First-principles data

crystal	symmetry	method	ε1 at 633 nm	ε2 at 633 nm
Mg5ZnIn4	P4/mmm	r2SCAN meta-GGA	-32	29
LaScAg2Sn2	P3m1	r2SCAN meta-GGA	2.2	21
Bi5Pd2Ba4	P2/m, no. 10	r²SCAN+rVV10	1.9	11
ordered BaPd3Sb0.5P0.5	R-3m, no. 166	r2SCAN meta-GGA	1.8	15
ZnZr2B2	Cmmm, no. 65	r2SCAN meta-GGA	9.1	17
MgMnZn4	F-43m	r2SCAN meta-GGA	-7.9	31
Ga8In3Ag3	Immm, no. 71	r2SCAN meta-GGA	-34	30
TiZrTe	Pnma, no. 62	r2SCAN meta-GGA	1.1	21
Ga7IrSr2	P-4m2, no. 115	r2SCAN meta-GGA	0.32	31
GaCuTiSc	F-43m, no. 216	r2SCAN meta-GGA	0.38	12
PdMoHf6	I4/mmm, no. 139	r2SCAN meta-GGA	0.20	21
Sn2Rh2Ca	I4/mmm, no. 139	r2SCAN meta-GGA	-0.68	14